Q: What does r²SCAN give for a Zn atom (bonded to 4 O; 2.33 Å from the defect) at interstitial H (charge -1; as a hydroxyl; nearest metals Zn at 2.3 Å, Zn at 2.3 Å, Zn at 2.5 Å, Zn at 2.6 Å and Zn at 2.8 Å) in amorphous multicomponent oxide with In, Ga and Zn cations in a mole ratio of 2:1:3 (remark: not checked against measurements; a learned potential made the glass; metals trap two of the electrons, and in HSE06 such forms are almost never as stable as charge +1; includes a lasting rearrangement of the glass; without the cell's charged background, about 0.2 eV higher per unit of positive charge; with the core hole its sign may differ)?
A: The initial-state Zn 1s binding energy relative to the average for zinc in the defect-free film is 0.31 eV and the change in the atom's initial-state Zn 1s binding energy on introducing the defect is 0.11 eV.

Task: estimate the r2SCAN+rVV10 result for a gain peak (mostly the umbrella of CH3 bonded to three Mo) in the infrared difference spectrum (after less before, reacting groups only, field normal to the surface, 20 cm-1 line width) of the step OMe* → O* + CH3* (earlier: OMe is adsorbed alone) on bare Mo(110) (1.1 nm² cell) (remark: not checked against measurements; the product may have lower forms).
Answer: IR intensity gained per cell (single-line equivalent at equal height) 9.7 km/mol

Q: What does r2SCAN+rVV10 give for the band of the antisymmetric deformation of CH3 bonded to C (mixed with the umbrella of CH3 bonded to C; the lower in wavenumber of 2 such; one mode per cell) at the reacting site before the step Et* + H* → C2H6 (earlier: C2H6 dissociates at a bond to H) on bare Rh(111) surface (cell covering 1.0 square nanometres) (remark: such values missed their lab check in r2SCAN+rVV10)?
A: The vibrational frequency in the harmonic approximation is 1377 cm-1.

Task: estimate the rev-vdW-DF2 result for the reaction TiCl4* → TiCl3* + Cl* on Al-terminated γ-TiAl(110) precovered with 3.7 CH3CH(CH2)CH3 per nm² (1.37 nm² cell) (remark: the barrier may be too high, as the path starts above the reactants' lowest state; the surface itself rearranges; the layer rearranges into a higher form than its reference, and a lower one may exist; may include a further rebuilding of the surface).
Answer: length of the breaking Ti-Cl bond in the transition state 3.19 Å, imaginary frequency of the transition state (magnitude, rigid slab) 46 cm-1, net charge on the adsorbate at the saddle point (Bader partitioning) -1.72 e and ZPE difference between transition state and initial state -0.03 eV

Q: What does PBEsol ΔSCF on r2SCAN+rVV10 geometries give for an Al atom (bonded to 3 C, and to N of the surface) of intact adsorbed AlMe3 on amorphous Si3N4 surface bearing 4.3 F nm⁻² and 4.3 NH nm⁻² (coverage = 0.86/nm2) (remark: its lab check passed, but had no case like this; one small patch, and a learned potential made the glass; the surface is metastable, as it has a lower form; its calibration, in a metal, may not carry over)?
A: The Al 2p3/2 core ionization energy (relative to the vacuum level of the surface with no adsorbate, calibrated using one experimental peak) is 76.68 eV.

Task: estimate the r2SCAN+rVV10 result for an unsupported 6-cation-layer ZrO2 (101) slab cleaved from the tetragonal P42/nmc phase (indexed on a 3.6 × 3.6 × 5.2 Å cell, with 2 H2O taken up on each face, doped with 2 Gd for Zr and 1 O vacancy per 45 Å² cell, dopants in the outermost cation layer) (remark: this method missed its lab check).
Answer: ΔE_seg with respect to the film centre (negative favours segregation) -0.645 eV per Gd

Task: estimate the r²SCAN result for Ta replacing Hf complexed with Al replacing Zr (TaHf–AlZr) in ordered Hf0.5Zr0.5O2 (space group Pc) (chemically ordered alloy, most stable configuration at every charge state) (remark: not checked against measurements).
Answer: relaxation volume ΔV_rel of the -2 charge state, Fermi energy at the valence band edge 1.3 Å³, trace of the relaxation volume tensor for q = -2, EF at the CBM -2.9 Å³, gradient of formation energy against tensile biaxial strain, (001) plane, charge -2, p-type limit (EF at VBM) -18 meV/% and linear coefficient of E_f(ε) for uniaxial stress in the [100] direction, ε > 0 in tension, charge state -2, εF at the VBM 3 meV/%

Q: What does r²SCAN give for Sb replacing Mg (SbMg) in normal spinel magnesium aluminum oxide?
A: The μ_Sb in the PAW sphere at defect charge state q = 0 is 0.34 μB.

Q: What does RPBE give for an ordered alloy with In on 1 of 16 Ru sites in Ru (space group P63/mmc) (neutral Ru15In cell of symmetry P-6m2)?
A: The average cell edge a reduced to the host unit cell is 2.757 Å and the mean c lattice constant per host cell is 4.368 Å.

Task: estimate the r²SCAN result for an As vacancy near the interface of HfO2 on GaAs(110) (0.9 Å into the GaAs from interface 1, the upper (110) face of GaAs against HfO2, at a site bonded to 3 Ga + 1 Hf) (remark: one site in one model; one charge is only metastable; includes a wider rearrangement of the stack; not converged with the cell's size; the same calculation in HSE06 missed its lab check).
Answer: trap energy ET − EV for the +3/+1 transition, with respect to the GaAs valence band -0.49 eV and trap energy ET − EV for the +2/+1 transition, with respect to the GaAs valence band -1.02 eV

Q: What does HSE give for Hf0.5Zr0.5O2 (polar orthorhombic Pca2₁) doped with Eu on 12.5% of the cation sublattice and charge-balanced by vacancies on 3.12% of O sites (cell and ions relaxed to zero stress, single Hf14Zr14Eu4O62 SQS cell)?
A: The mean strain-clamped static permittivity, electronic plus ionic is 24.3, the εaa(0) at fixed strain, a being the long axis is 20.5, the clamped static relative permittivity along b is 24.4 and the static dielectric constant along the polar c axis at fixed strain is 28.0.

Task: estimate the HSE result for Na on the Sc site in ordered Sc0.125Al0.875N (space group Cm) (alloy with an ordered atomic arrangement) (remark: a charge may not be stable; the host's gap may be too narrow).
Answer: transition level ε(+1/0) measured from the VBM 1.13 eV and transition level ε(+1/0) measured down from the CBM 4.22 eV

Q: What does r²SCAN give for interstitial Sb in W2C (space group P-31m) (remark: not checked against measurements; a lower, disordered structure isn't counted)?
A: The solution energy of Sb relative to bulk Sb is 8.54 eV.

Q: What does r2SCAN ΔSCF on HSE06 geometries give for an N atom (bonded to 3 Si at 1.71 to 1.76 Å; 3.6 Å from the defect's centre; 5.3 Å into the amorphous Si3N4 from the interface at the N face (000-1) of GaN) at an N vacancy (charge -1; 3.7 Å into the amorphous Si3N4 from the interface at the Ga face (0001) of GaN) in a stack of Si3N4 on polar GaN surfaces (remark: atoms' shifts narrowly missed their lab check; one small model of the interface; includes a wider rearrangement of the stack; atoms move off their sites; a lower structure may be missing; includes this model's interface dipole)?
A: The N 1s core-level shift relative to the mean binding energy inside defect-free GaN is -0.30 eV.

Q: What does PBEsol on HSE06 geometries give for Ca on Y's site next to N on O's site in cubic Y2O3 (space group Ia-3) (charge +1, spin 1/2, on the Y site with 6 O at a mean 2.28 Å, about C1 symmetry, nucleus: O with 4 Y at 2.27 to 2.33 Å, 2.89 Å from the atom with the most spin)?
A: The isotropic ¹⁷O hyperfine constant A_iso is -2.94 MHz, the ¹⁷O anisotropic HFCC A_aniso (A∥ = A_iso + 2A_aniso) is -3.97 MHz, the ¹⁷O quadrupolar coupling constant CQ is -0.87 MHz and the N↑ − N↓ in the atom's Voronoi cell is 0.024 electrons.

Task: estimate the optB88-vdW//rev-vdW-DF2 result for Co(Me-amd)2 adsorbed on Si-terminated CoSi2(111) precovered with 16.1 Si per nm² (1.49 nm² cell, Me-amd: N,N'-dimethylacetamidinate) (remark: the same calculation in rev-vdW-DF2 missed its lab check on clean surfaces).
Answer: adsorption energy E_ads (negative = bound) -3.95 eV and adsorption energy penalty vs. the clean surface (positive = weaker binding) 0.14 eV

Task: estimate the r²SCAN result for single-layer α-In2Se3-structured Ga2Se2Te with atomic planes Se/Ga/Te/Ga/Se from the bottom up (relaxed from a polar start, tetrahedral metal below and octahedral metal above) (remark: not checked against measurements; rough, as the gap is nearly or fully closed; the polar form is unstable; another form is lower than the polar one).
Answer: separation of the two outermost atomic planes 6.63 Å, vertical position of the middle anion relative to the mean of the two metal heights (positive up) 0.382 Å, 2D sheet polarization normal to the plane (positive toward the top) -9.52 pC/m and electrostatic potential difference (top vacuum minus bottom vacuum) -1.075 V

Task: estimate the RPBE//rev-vdW-DF2 result for the reaction Al(N(CH3)2)(dmap)* → Al(dmap)* + N(CH3)2* on Al-terminated Ni2Al3(10-11) (dmap: 1-dimethylamino-2-propoxide).
Answer: activation energy from the adsorbed reactant 0.92 eV

Q: What does HSE06 ΔSCF on r2SCAN geometries give for an In atom (with a share of the trapped electrons; neighbours O at 2.08, 2.11 and 2.27 Å; nearest metal Ga at 2.65 Å; 1.47 Å from the defect) at an O vacancy with one H 3.3 Å away (charge -1; as H on metal; the missing O was bonded to 1 In and 2 Ga; the metals nearest to the vacant site are In at 1.5 Å, Ga at 1.7 Å, Ga at 2.7 Å, Ga at 3.5 Å and In at 3.7 Å) in amorphous indium gallium oxide with an atomic In:Ga ratio of 1:1 (remark: not checked against measurements; a learned potential made the glass; metals trap two of the electrons, and in HSE06 such forms are almost never as stable as charge +1; without the cell's charged background, about 0.2 eV higher per unit of positive charge)?
A: The ΔBE(In 3d) relative to the In mean in the defect-free film is -0.33 eV.

Q: What does LDA on r2SCAN+rVV10 geometries give for a shorted metal-ferroelectric-metal structure of Pca2_1 Hf0.5Zr0.5O2(001) with Mo(110) as top and bottom electrodes (8 cation planes thick, ordered alloy, bcc Mo strained to fit the film, single domain, polarization counted from cubic fluorite, with In in place of all the outermost cations and 1/2 O removed for each outermost cation at its top interface, polarized away from the top interface) (remark: not checked against measurements; an interface reacted)?
A: The change in conduction band offset at the top electrode relative to the stoichiometric interface is 1.62 eV.

Q: What does DD-PBE0 on HSE06 geometries give for Ru on Al's site in α-Al2O3 (space group R-3c) (charge +1, spin 1, about C1 symmetry)?
A: The total aluminum spin population is 0.02 electrons, the total oxygen spin population is 0.38 electrons and the total ruthenium spin population is 1.60 electrons.

Q: What does HSE06 on r2SCAN+rVV10 geometries give for antipolar orthorhombic (Pbca) Hf0.5Zr0.5O2 with Y on 3.12% of the cation sites and F on 1.56% of the anion sites (stress-free, one quasi-random Zr16Hf15YO63F cell) (remark: not checked against measurements)?
A: The ΔE vs. Pca2_1 is -8.8 meV per formula unit.

Task: estimate the r2SCAN-D4//rev-vdW-DF2 result for solid C16H41N3Si3 (SMILES CC(C)N=C(N(C(C)C)[Si](C)(C)C)N([Si](C)(C)C)[Si](C)(C)C) (molecular crystal in the P-1 structure, primitive cell of 2 formula units) (remark: the same calculation in rev-vdW-DF2 missed its lab check on differences between like compounds).
Answer: molar sublimation enthalpy Δ_subH_m(298 K) 96.5 kJ/mol

Task: estimate the PBEsol ΔSCF on r2SCAN geometries result for Au replacing Ti (AuTi) in rutile titania (space group P4_2/mnm) (charge -3, atom: Ti with 6 O at 1.82 to 2.01 Å, 3.6 Å from the defect) (remark: such values missed their lab check, which had only other elements; less sure, as charge may have moved towards the hole).
Answer: Ti 2p XPS chemical shift relative to the defect-free host -0.75 eV